Formula; Case; Method; Remark; Gibbs energy change ΔG for forming the prereaction complex from the separated reactants at 25 °C [kJ mol⁻¹]; Transition-state free energy at 25 °C for silicon–oxygen bond formation, silicon–germanium bond cleavage and 2 hydrogen transfers, referenced to infinitely separated reactants [kJ mol⁻¹]; Gibbs free energy of the product complex relative to the separated reactants at 25 °C [kJ mol⁻¹]
H₃O⁺-mediated Si–Ge bond hydrolysis in SiH₃–GeH₃ (SiGe cluster model) in aqueous solution; 3 further explicit waters, etchant at 1 mol/L, direct path with no adduct; LC-ωPBE-D3(BJ)/SMD//B3LYP-D4; "this method missed its lab check; probably too high, as the hydronium must stay beside the bond"; 32.0; 171.7; -7.7